Computed values

the gas-phase electron-impact dissociative ionization Hf(SH)2 + e⁻ → SH⁺ + Hf(SH) + 2e⁻ was studied in ωB97M-V//ωB97X-D3(BJ) (remark: not checked against measurements), where its reaction threshold energy from thermochemistry at 0 K equals 14.47 eV.
Within r2SCAN-D4//ωB97X-D3(BJ), Cl⁺ fragment ion production via e⁻ + ReO2Cl → ReO2 + Cl⁺ + 2e⁻ in the gas phase (remark: not checked against measurements) is found to have a reaction threshold energy from thermochemistry at 0 K of 17.83 eV.